r2SCAN on r2SCAN+rVV10 geometries predicts that a Cl atom (bonded to Si, and to Ir of the surface; Cl-Si 2.18 Å, Cl-surface Ir 2.49 Å) of intact adsorbed SiHCl3 on adsorbate-free Ir(111) (coverage 0.98 × 10¹⁴ cm⁻²) (remark: partly dissociated, with a bond stretched by over 18%; at best metastable, as a reacted form is lower) has a Bader charge of Cl (ground state) of -0.61 e, a Bader charge of Cl (with the core hole, counting its charge) of -0.06 e and an adsorbate's gain of Bader electrons with the core hole (which overstates the charge transfer) of 0.70.
r2SCAN on r2SCAN+rVV10 geometries gives a Cl atom (bonded to Si of the surface) of reacted TaCl5 (split into Cl4Ta (on Si) and Cl (on Si)) on bare Si(100), with buckled dimers (p(2×2)) (coverage 0.85 per nm²) (remark: other products may be lower) a Bader charge of Cl (ground state) of -0.75 e, a Bader charge of Cl (with the core hole, counting its charge) of -0.04 e and an adsorbate's gain of Bader electrons with the core hole (which overstates the charge transfer) of 0.18.